First-principles data

Q: What does DD-PBE0 give for interstitial H in amorphous In-Ga-Zn oxide (In:Ga:Zn = 2:1:2) (mean over sites) (remark: a learned potential made the glass; not checked against measurements)?
A: The lowest barrier for a single proton hop to another O in the +1 charge state is 0.80 eV.

Q: What does r²SCAN on r²SCAN+rVV10 geometries give for the reaction Si-Si + H2O → Si-OH + H-Si of one molecule with one Si-Si bond in hydrogenated a-Si containing 10 atomic percent hydrogen (represented by H₁₂Si₁₀₈) (one typical bond, r = 2.35 Å, CN = 4 for the attacked Si and 4 for the leaving Si, all neighbors Si, leaving-atom angles to the bond 98°/100°/102°) (remark: not checked against measurements; a learned potential made the glass; some cells of the glass have a lower form)?
A: The E(pre-reaction complex) − E(empty glass) − E(free molecule) is 1.32 eV.

Q: What does HSE06 give for Be-site Ta in α-beryllium monoxide?
A: The d_min(Ta–O), q = -4 is 2.00 Å and the distance of the Ta atom from the lattice site, charge -4 is 0.47 Å.

Q: What does HSE06 give for C on O's site with added F near the interface of amorphous SiO2 on amorphous InGaZnO4 (model 2) (6.6 Å into the amorphous InGaZnO4 from interface 1) (remark: one site in one model)?
A: The total spin moment in charge state +3 is 0.00 μ_B.

Q: What does ωB97M-V with measured sublimation enthalpies give for the reaction Ru(PhEt)(chd)(g) + 2 H2(g) → Ru(s) + C6H6(g) + 4 C2H4(g) (PhEt: ethylbenzene, chd: 1,3-cyclohexadiene) (remark: this method missed its lab check)?
A: The heat of reaction at 298 K (ΔH) is 0.50 eV.

Task: estimate the r²SCAN result for an O vacancy in amorphous In-Zn oxide (In:Zn = 5:1) (174-atom sample no. 4) (remark: a learned potential made the glass; not checked against measurements).
Answer: mean energy over all O sites relative to the most stable form found, charge +2, each only locally relaxed 1.35 eV and standard deviation of the site-resolved energy over all O sites for q = +2, each only locally relaxed 0.58 eV

Q: What does ωB97X-D3(BJ) give for gaseous CF2BrCF2Br⁺ (doublet, cation of: 1,2-dibromotetrafluoroethane)?
A: The r(C–Br) is 1.998 Å, the r(C–F) is 1.309 Å and the C-C internuclear distance is 1.565 Å.

Q: What does ωB97M(2)//PBE0-D3(BJ) give for the gas-phase reaction SiH4 + H2O → SiH3(OH) + H2?
A: The reaction enthalpy change, ΔH_rxn (298 K) is -67.7 kJ/mol.

Q: What does PBE0-D3(BJ)//ωB97X-D3(BJ) give for the gas-phase dissociative ionization e⁻ + InMe(NMe3) → InMe⁺ + NMe3 + 2 e⁻ (remark: not checked against measurements)?
A: The thermochemical threshold E_th(0 K) is 7.76 eV.

Q: What does scalar-relativistic ωB97M-V give for a two-atom system of uncharged P and Kr in free space (lowest-energy state found, separate α and β spatial orbitals) (remark: unlike r2SCAN's)?
A: The net number of unpaired electrons at 0.9 Å is 1 and the net number of unpaired electrons at 2.4 Å is 1.

Q: What does ωB97M-V//ωB97X-D3(BJ) give for the gas-phase dissociation GaMe2(OMe)⁺ → GaMe(OMe) + CH3⁺ (remark: not checked against measurements)?
A: The energy of dissociation at 0 K is 4.12 eV.

Q: What does HSE06 give for a defect pair of O-site F and Ga-site Li in beta-gallium sesquioxide (lowest formation energy configuration for each q) (remark: the supercell may bias an open shell's anisotropy; not checked against measurements)?
A: The ∂E^f/∂ε_biax, (001) plane, tensile ε > 0, q = +1, E_F = VBM is -113 meV/% and the dE_f/dε (uniaxial stress ∥ [100], tensile ε > 0, q = +1, E_F = E_VBM) is -67 meV/%.

Task: estimate the r²SCAN ΔSCF on r²SCAN+rVV10 geometries result for a C atom (in C6H20HfLaN3O2; bonded to 3 H, N and La) of the adsorbed product of the step La-O-H* + Hf(NMe2)4 → La-O-Hf(NMe2)3* + HNMe2 (earlier: LaCp3 binds at O-H and loses Cp as CpH, then H2O replaces the grafted group's Cp with OH, releasing CpH (twice)) on SiO₂(101) (α-cristobalite, single SiOH: 4.9 nm⁻²) (areal coverage of 0.61 per square nanometer) (remark: not checked against measurements; the product may have lower forms).
Answer: initial-state contribution to the C 1s core-level shift relative to C bonded to 3 H and N in gas-phase Hf(NMe2)4 1.36 eV

Q: What does HSE06 give for Al-site Zr in ordered Ga₀.₁₂₅Al₀.₈₇₅N (Cm, No. 8) (ordered-alloy cell, site 4b, N coordination number 4, mean interatomic distance to these N atoms 1.89 Å) (remark: less sure for a partly filled d or f shell; a lower state may be missing; the host's gap may be too narrow; this method missed its lab check)?
A: The (0/+) donor level above the valence band is 4.52 eV and the (0/+) donor level below the conduction band is 0.71 eV.

Task: estimate the r²SCAN-D4/SMD//B3LYP-D4 with no outer waters and a literature proton hydration energy result for the aqueous half-reaction [VO(OH)(H2O)4]⁺ + e⁻ ⇌ [V(OH)3(H2O)3] (remark: the same calculation in ωB97M-V/SMD missed its lab check; the method's mean absolute error on like measurements is 0.26 V).
Answer: standard-state reduction potential referenced to SHE -0.39 V

Q: What does PBEsol on r²SCAN geometries give for amorphous Ni₅₅W₄₅ with one W atom replaced by Ir (mean of the per-site values) (remark: the same calculation in r2SCAN missed its lab check; a learned potential made the glass; only 1 site gave a value; sites were chosen for an easy hop of the host's atom)?
A: The ΔE_a vs W self-diffusion, vacancy hop (barrier difference − binding) is -0.23 eV.

Q: What does ωB97M-V/C-PCM//B3LYP-D4 with no outer waters give for the aqueous half-reaction [RuF3(OH)2(H2O)]⁻ + H⁺ + e⁻ ⇌ [RuF3(OH)(H2O)2]⁻ (remark: the same calculation in ωB97M-V/SMD missed its lab check)?
A: The standard-state reduction potential referenced to SHE is 0.64 V.

Task: estimate the r²SCAN+rVV10 result for lone lead adatom on suspended monolayer graphene with a single C vacancy whose 3 bordering atoms are all nitrogen substitutionals (transition-state structure for through-plane migration across the sheet).
Answer: structural deformation energy of the sheet 7.38 eV

Task: estimate the rev-vdW-DF2 result for the fragmentation of adsorbed SiClCH₃ into CH₃ and SiCl adspecies on Si-terminated CoSi₂(111).
Answer: length of the breaking C-Si bond in the transition state 2.31 Å, magnitude of the imaginary frequency at the transition state in the rigid-slab approximation 262 cm⁻¹, net adsorbate charge at the transition state from Bader analysis -0.21 e and ZPE correction to the forward barrier -0.05 eV

Task: estimate the rev-vdW-DF2 result for Sn_Se defect in a free-standing InSe monolayer (remark: a lower bound, as the guest's own compounds aren't counted; not checked against measurements).
Answer: zero-charge defect formation energy, indium-rich growth conditions, α phase of tin as reference 1.52 eV and zero-charge defect formation energy, selenium-rich growth conditions, α phase of tin as reference 2.41 eV

Q: What does TASK on r²SCAN geometries give for SiGe (F-43m) at a substitutional Sb doping level of 3.7×10²⁰ cm⁻³ (Si-site dopant fraction x = 1.56%) (non-SOC calculation, ordered alloy host at its undoped r2SCAN lattice constants, periodic neutral impurity array) (remark: the same calculation in HSE06 missed its lab check)?
A: The theoretical bandgap shift upon doping, measured between the host-like band edges is -0.021 eV.

Task: estimate the RPBE//rev-vdW-DF2 result for NH* → H* + N* on Ni/Si-terminated NiSi(111) (remark: not checked against measurements).
Answer: reaction energy with each species adsorbed separately 0.19 eV

Q: What does harmonic transition-state theory on RPBE//rev-vdW-DF2 give for the splitting of cyclo[C(CH₃)(SiCl₂)CHCHCHCH] into cyclo[C(CH₃)(SiCl)CHCHCHCH] and atomic chlorine on silicon-terminated PtSi(011) (all species adsorbed, axes b < a < c) (remark: the surface itself rearranges)?
A: The log10 of the site-normalized backward rate constant in s⁻¹ at unit coverages, 300 °C is 7.9.

Task: estimate the r²SCAN result for an O atom (bonded to 1 In and 3 Ga; 2.71 Å from the defect) at interstitial H (charge -1; as H on metal; nearest metals Ga at 1.6 Å, Ga at 2.5 Å, Ga at 2.5 Å, In at 2.9 Å and Ga at 3.2 Å) in a-InGaO (In:Ga = 1:1) (remark: not checked against measurements; a learned potential made the glass; usually not the lowest form at this charge; without the cell's charged background, about 0.2 eV higher per unit of positive charge; with the core hole its sign may differ).
Answer: O 1s XPS binding energy shift (initial-state approximation) referenced to the mean of all O sites in the defect-free film -0.04 eV and initial-state O 1s core-level binding energy shift relative to the same atom in the defect-free structure 0.01 eV

Task: estimate the RPBE result for O at the Cu/TaN coincidence phase boundary, (111) plane of Cu against the Ta-terminated (0001) plane of WC-type TaN (A = 0.66 nm² per solute, coincidence lattice of 4:3 surface meshes, azimuthal rotation 30°, TaN strained by -0.6% and -0.6%) (remark: the same calculation in r2SCAN missed its lab check; an idealized interface, with no sites tried inside the TaN; the conductor would break within itself first).
Answer: Rice-Wang change in cleavage work per impurity atom (negative when embrittling), impurity left on the Cu side of the cleaved interface 0.88 eV

Q: What does ωB97M-V/SMD//B3LYP-D4 with no outer waters give for the aqueous conversion of [Ti(C9H6NO)(OH)3(H2O)] (distorted octahedral, singlet, ligand bound by 1 phenolic O and 1 ring N) to [Ti(C9H6NO)(OH)3] (trigonal bipyramidal, singlet, ligand bound by 1 phenolic O and 1 ring N) (balanced by liquid water; ligand, in any protonation state: 8-hydroxyquinolinate) (remark: not checked against measurements)?
A: The standard Gibbs energy change at 25 °C is 1.4 kJ/mol.

Task: estimate the PBE0-D3(BJ) result for the gas-phase reaction LaCp2Ph → LaCp2 + Ph.
Answer: r(La-C), leaving ligand, reactant geometry 2.447 Å, total Wiberg-Mayer bond index to the leaving ligand 0.77, relaxed force constant of the bond that breaks 136 N/m, Bader charge of the leaving ligand in the reactant -0.63 e and ΔE_elec for dissociation into unrelaxed fragments 340 kJ/mol

Q: What does B2GP-PLYP-D3(BJ)//ωB97X-D3(BJ) give for the gas-phase dissociation GeMe(OH)2 → GeMe(OH) + OH (remark: not checked against measurements)?
A: The bond dissociation energy (BDE) at 0 K is 2.75 eV.

Task: estimate the HSE06-D3(BJ)//r²SCAN+rVV10 result for tetrakis(ethylmethylamido)hafnium adsorbed on a full inhibitor layer of bis(dimethylamino)dimethylsilane (bound by SiMe2(NMe2)2 + H* → SiC4H12N* + C2H7N; 1.7 per nm²), less one molecule per cell, on OH-terminated amorphous HfO₂ (6.7 OH nm⁻²) (simulation cell cross-section 1.19 nm²) (remark: not checked against measurements; crowded by its periodic images; one patch of a glass that a learned potential made).
Answer: energy change on adsorption of the intact molecule (negative if bound) -1.75 eV

Q: What does r²SCAN on r²SCAN+rVV10 geometries give for O substituting for N at the 180° domain wall on (213̄0) in wurtzite AlN (IDB*, 1 kink/2½ cells, kinks shift with the DW step, ε_biaxial = +2% ⊥ polar axis, q = +1, 1 defect/82 Å² of DW) (remark: not checked against measurements; uncorrected for its images' field, which can attract the wall)?
A: The energy barrier for the DW to step through the point defect, easy direction of motion is 0.696 eV, the E_a for the wall step through the defect, harder direction is 0.697 eV, the highest overall energy barrier for domain-wall motion past the defect in the easier direction is 0.963 eV and the overall DW propagation barrier across the defect site (harder direction) is 1.020 eV.

Task: estimate the harmonic transition-state theory on RPBE//rev-vdW-DF2 result for CH₃CHCH₂(a) → CH₃CHCH(a) + H(a) on Al₃Sc(111)-Al/Sc.
Answer: log10 of the rate constant of the forward reaction in s⁻¹ at 200 °C 4.4, log10 of the rate constant of the forward reaction in s⁻¹ at 300 °C 5.9, log10 of the rate constant of the forward reaction in s⁻¹ at 400 °C 7.1, log10 of the site-normalized backward rate constant in s⁻¹ at unit coverages, 300 °C 3.7 and log10 γ at 300 °C, γ = reaction probability per gas-surface collision -12.1

Task: estimate the RPBE//r²SCAN+rVV10 result for the reaction In(CH3)2* → InCH3* + CH3* (decomposition of an adsorbed fragment; the group's CH3 moves to a surface Ge atom that is bonded to its site, and its In atom bonds to a surface Ge atom that is two bonds from its site) at neighbouring atoms of two dimers in one row (Ge-In(CH3)2 and Ge-CH3) on otherwise clean germanium (001)-(2×1) surface (periodic surface cell, 2.56 nm²) (remark: not checked against measurements; the surface rearranged as it relaxed).
Answer: Δ_rE -0.74 eV